Simulation summary

According to r2SCAN, Sc3Ga2 in P4/mbm has a real part of the dielectric constant at a wavelength of 633 nm of -6.1 and an imaginary dielectric function ε2(633 nm) of 11.
According to r2SCAN, ScMg2Zn in Cmcm has a real part of the dielectric constant at a wavelength of 633 nm of -5.9 and an imaginary dielectric function ε2(633 nm) of 18.
At the r2SCAN level, In12MgSn3 in P4/mmm shows a real part of the dielectric constant at a wavelength of 633 nm of -42 and an imaginary dielectric function ε2(633 nm) of 19.
At the r2SCAN level, Hf2CrAl in P4/mmm shows a real part of the dielectric constant at a wavelength of 633 nm of 15 and an imaginary dielectric function ε2(633 nm) of 25.
According to r2SCAN, In2LaPd4Sn in R-3m has a real part of the dielectric constant at a wavelength of 633 nm of -7.1 and an imaginary dielectric function ε2(633 nm) of 8.3.
According to r2SCAN, GaGeNi2 in P21 has a real part of the dielectric constant at a wavelength of 633 nm of -0.37 and an imaginary dielectric function ε2(633 nm) of 25.
According to r2SCAN, Ni4Si4Th3 in Immm has a real part of the dielectric constant at a wavelength of 633 nm of 4.7 and an imaginary dielectric function ε2(633 nm) of 17.
At the r2SCAN level, Sc2VRu5B2 in P4/mbm shows a real part of the dielectric constant at a wavelength of 633 nm of 13 and an imaginary dielectric function ε2(633 nm) of 30.
At the r2SCAN level, Ag3Ca in Pmmn shows a real part of the dielectric constant at a wavelength of 633 nm of -15 and an imaginary dielectric function ε2(633 nm) of 5.9.
At the r2SCAN level, Ba5Pt5Zn2 in C2/m shows a real part of the dielectric constant at a wavelength of 633 nm of 2.5 and an imaginary dielectric function ε2(633 nm) of 12.
According to r2SCAN, Al4Au3Ca2Zn in P-4m2 has a real part of the dielectric constant at a wavelength of 633 nm of -12 and an imaginary dielectric function ε2(633 nm) of 14.
At the r2SCAN+rVV10 level, Bi2EuMn in I4/mmm shows a real part of the dielectric constant at a wavelength of 633 nm of 4.7 and an imaginary dielectric function ε2(633 nm) of 11.
At the r2SCAN level, AlBaCu2 in P63/mmc shows a real part of the dielectric constant at a wavelength of 633 nm of -10 and an imaginary dielectric function ε2(633 nm) of 10.
At the r2SCAN level, BaPd3Si2 in P6/mmm shows a real part of the dielectric constant at a wavelength of 633 nm of -6.9 and an imaginary dielectric function ε2(633 nm) of 14.
According to r2SCAN, AgGa2Pd8 in C2/m has a real part of the dielectric constant at a wavelength of 633 nm of -8.8 and an imaginary dielectric function ε2(633 nm) of 18.
At the r2SCAN level, Cr3IrN in Pm-3m shows a real part of the dielectric constant at a wavelength of 633 nm of 5.5 and an imaginary dielectric function ε2(633 nm) of 24.
According to r2SCAN, HfMo in Imma has a real part of the dielectric constant at a wavelength of 633 nm of 6.7 and an imaginary dielectric function ε2(633 nm) of 17.
At the r2SCAN level, La2RhAuGa in P21/m shows a real part of the dielectric constant at a wavelength of 633 nm of -0.49 and an imaginary dielectric function ε2(633 nm) of 17.
According to r2SCAN, La2MgPt2Zn3 in Cm has a real part of the dielectric constant at a wavelength of 633 nm of 1.8 and an imaginary dielectric function ε2(633 nm) of 21.
According to r2SCAN, GaIr2Mg2 in P4/mbm has a real part of the dielectric constant at a wavelength of 633 nm of 14 and an imaginary dielectric function ε2(633 nm) of 18.
At the r2SCAN level, Al2Y2Zn in Immm shows a real part of the dielectric constant at a wavelength of 633 nm of -4.0 and an imaginary dielectric function ε2(633 nm) of 18.
According to r2SCAN, AgGaY in Imm2 has a real part of the dielectric constant at a wavelength of 633 nm of -4.3 and an imaginary dielectric function ε2(633 nm) of 16.
According to r2SCAN, Al3Cu2NiSc2Y in Amm2 has a real part of the dielectric constant at a wavelength of 633 nm of -1.2 and an imaginary dielectric function ε2(633 nm) of 18.
According to r2SCAN, SnVZr in I4/mmm has a real part of the dielectric constant at a wavelength of 633 nm of 4.9 and an imaginary dielectric function ε2(633 nm) of 22.